Crystal & Space group & Case & Functional & Remark & Result & observed \\
\hline
RbLiCd$_{3}$O$_{4}$ & Cm & - & evGW0@r²SCAN & - & calculated minimum vertical band gap 1.992 eV & - \\
Ru2CuPtO8 & Immm & -1.5% biaxial strain in the (100) plane & HSE06 & - & density of states within about 0.4 eV of the Fermi energy 0.230 states/eV per atom; strain energy per atom 5.988 meV/atom; mean in-plane stress (negative in compression) -6.557 GPa & - \\
ZnCd$_{2}$C$_{3}$N$_{6}$ & C2/m & P = 16 GPa & HSE06 & without LO-TO splitting & highest Γ-point phonon frequency 2172 cm-1 & - \\
SiC & Cmmm & under +2.25% shear between [010] and [100] & GFN1-xTB (tight binding) & - & calculated band gap 0.00 eV & unstrained SiC (6H, P63mc): band gap 3.02 eV (0 K, indirect) \\
Au$_{3}$Ga$_{3}$SSe$_{5}$ & Cm & at the lattice parameters of In$_{3}$Ga$_{3}$SSe$_{5}$ & HISS & - & calculated band gap 0.00 eV & - \\
Ti$_{4}$AuZn & P4/mmm & - & vdW-DF3-opt2 & - & density of states within about 0.2 eV of the Fermi energy 0.717 states/eV per atom & - \\
CuGaC$_{4}$P$_{2}$N$_{2}$ & Cmm2 & - & PBEsol & - & calculated band gap 2.93 eV & - \\
Ba$_{2}$GeO$_{4}$ & I4/mmm & -1% [001] uniaxial strain & rigid-ion Morse (force field) & - & strain energy per atom 0.693 meV/atom; applied uniaxial stress (σ > 0 for tension) -1.530 GPa & - \\